Computed values

Within r²SCAN, orthorhombic Sr6Pt2In in No. 71 is found to have a Drude plasma frequency of 2.09 eV, a root-mean-square Fermi velocity of 3.10 ×10⁵ m/s, a bulk resistivity × electron mean free path of 39.4 ×10⁻¹⁶ Ω m², a lowest Drude plasma frequency of 1.50 eV, a largest principal plasma frequency of 2.60 eV and a ρλ product along the best axis of 31.1 ×10⁻¹⁶ Ω m².